formula & symmetry & case & method & remark & result \\
\hline
orthorhombic HfZrMoTiO$_8$ & #16 & +1.6% strain along [010], no Poisson relaxation & HSE & - & average nearest-neighbor distance 1.956 angstrom; min. O–1NN distance 1.867 angstrom; distance from oxygen to the furthest atom in its first coordination sphere 2.181 angstrom \\
tetragonal Ti$_2$Ir$_2$CoCuAl$_2$ & #115 & 120° spin spiral & GGA-PBEsol & - & average nearest-neighbor distance 2.588 angstrom \\
tetragonal VPt$_3$ & #139 & with the lattice vectors of VRu$_3$ & r²SCAN & - & average nearest-neighbor distance 2.660 angstrom; mean bond length between the Pt site and its 12 nearest neighbours 2.674 angstrom \\
rhombohedral NaCa$_3$Ta$_4$N$_8$ & #166 & +1.5% strain along [11$\bar{2}$0], no Poisson relaxation & r²SCAN & - & average nearest-neighbor distance 2.227 angstrom; min. Na–1NN distance 2.455 angstrom; distance from sodium to the furthest atom in its first coordination sphere 2.471 angstrom \\
orthorhombic CoPt$_3$Ni$_4$ & #44 & (100) biaxial strain, ε$_∥$ = +2%, ε$_⊥$ = 0 & GGA-PBEsol & - & average nearest-neighbor distance 2.555 angstrom; min. Pt–1NN distance 2.554 angstrom; distance from platinum to the furthest atom in its first coordination sphere 2.742 angstrom \\
rhombohedral ZrCo$_5$Al$_2$ & #166 & with the lattice vectors of VCo$_5$Al$_2$ & r²SCAN & doubtful & average nearest-neighbor distance 2.359 angstrom; mean bond length between the Zr site and its 8 nearest neighbours 2.511 angstrom \\
Pb3GeTeSSe2 & C2/m & on the lattice of Pb3SnTeSSe2 & r²SCAN & - & average nearest-neighbor distance 2.997 angstrom; mean bond length between the Ge site and its 6 nearest neighbours 2.966 angstrom \\
In3AlP2Sb2 & Amm2 & +2% uniaxial strain along [100], other dimensions held & r²SCAN & - & average nearest-neighbor distance 2.588 angstrom; min. P–1NN distance 2.448 angstrom; distance from phosphorus to the furthest atom in its first coordination sphere 2.632 angstrom \\
ZrCo5 & F-43m & -3.6% uniaxial strain along [111], other dimensions held & GGA-PBEsol & - & average nearest-neighbor distance 2.403 angstrom; min. Zr–1NN distance 2.686 angstrom; distance from zirconium to the furthest atom in its first coordination sphere 2.849 angstrom \\
perovskite-type Mn4C & Pm-3m & +3.6% uniaxial strain along [001], other dimensions held & GGA-PBEsol & doubtful & average nearest-neighbor distance 2.028 angstrom; min. C–1NN distance 1.860 angstrom; distance from carbon to the furthest atom in its first coordination sphere 1.927 angstrom \\
monoclinic Ca$_4$Zn$_2$N$_2$AsP & #6 & with the lattice vectors of Sr$_4$Zn$_2$N$_2$AsP & HSE & - & average nearest-neighbor distance 2.260 angstrom; first-shell ⟨d⟩ at the Ca site 2.570 angstrom \\
Ag7Cu & Fm-3m & on the lattice of Pt7Cu & r²SCAN & - & average nearest-neighbor distance 2.762 angstrom; mean bond length between the Ag site and its 12 nearest neighbours 2.762 angstrom \\
rhombohedral Pd$_3$C & #167 & with the lattice vectors of Ni$_3$C & r²SCAN & - & average nearest-neighbor distance 1.892 angstrom; mean bond length between the Pd site and its 2 nearest neighbours 1.892 angstrom \\
hexagonal CdMoN$_2$ & #186 & -1.5% strain along [0001], no Poisson relaxation & r²SCAN & - & average nearest-neighbor distance 2.098 angstrom; min. Mo–1NN distance 2.074 angstrom; distance from molybdenum to the furthest atom in its first coordination sphere 2.126 angstrom \\
cubic MgScIr$_4$ & #216 & with the lattice vectors of MgYIr$_4$ & GGA-PBEsol & - & average nearest-neighbor distance 2.765 angstrom; mean bond length between the Sc site and its 16 nearest neighbours 3.102 angstrom \\
monoclinic Al$_6$N$_3$As$_2$Sb & #8 & with the lattice vectors of Ga$_6$N$_3$As$_2$Sb & r²SCAN & - & average nearest-neighbor distance 2.079 angstrom; first-shell ⟨d⟩ at the Al site 2.023 angstrom \\